With TASK on r²SCAN geometries, we obtain for Sc-doped InGaZnO4 (R3m, 25% of Zn sites substituted, 3.1×10²¹ cm⁻³) (crystal with Ga and Zn in separate layers, periodic array of neutral dopants, at the undoped r2SCAN lattice, no spin-orbit coupling) (remark: the same calculation in HSE06 missed its lab check) an increase in the optical gap ΔEg,opt (undoped host, rigid bands, equal electron density) of 1.906 eV, a m*_opt (undoped host, rigid bands, same electron concentration) of 0.655 m_0 and a bare plasma frequency ωp of the pristine host under rigid-band n-type doping to the same carrier density of 2.54 eV. Calculations on the aqueous oxidation of the Si-Si bond of SiH2(OH)-SiH2CH3 (a cluster model of carbon-doped silicon) by H2O2 (3 further explicit waters, etchant at 1 mol/L, multistep oxidation) with ωB97M-V/C-PCM//B3LYP-D4 (remark: this method missed its lab check) yield a largest free energy barrier at 25 °C measured from the reactants or any preceding minimum of 113.6 kJ mol⁻¹ and a log10 k (Eyring, per bond, k in s⁻¹, 25 °C, 1 M etchant) of -7.1. Calculations on an O atom (neighbours Ga at 1.84 Å (which has 4 O), In at 2.09 Å (5 O), In at 2.10 Å (4 O)) in low-density amorphous structure of InGaZnO4 at 5.53 grams per cubic centimetre (defect-free, quenched sample 3) with HSE06 ΔSCF on r²SCAN geometries (remark: not checked against measurements; a learned potential made the glass) yield an O 1s XPS binding energy shift vs. the mean over O atoms in the defect-free film of 0.52 eV. Calculations on the bound C–vacancy pair, with the vacancy on the Al site, in purple plague (AuAl2) [Fm-3m, no. 225] with r²SCAN+rVV10 on rescaled r²SCAN geometries (remark: not checked against measurements) yield a common logarithm of the vacancy content per matrix atom that puts half of the C in C–vacancy complexes at 100 °C of -20.6, a common logarithm of the vacancy content per matrix atom that puts half of the C in C–vacancy complexes at 400 °C of -11.9 and a common logarithm of the vacancy content per matrix atom that puts half of the C in C–vacancy complexes at 800 °C of -7.8.